formula & symmetry & case & functional & result \\
\hline
NaMg2AlS4 & I-42m & (100) slab, t_film = 9.0 Å & r2SCAN & computed minimum direct band gap 2.660 eV \\
LiBaGaP2 & C2/m & - & PET-OMat-S (machine-learned potential) & mean atomic volume 22.6 Å3/atom \\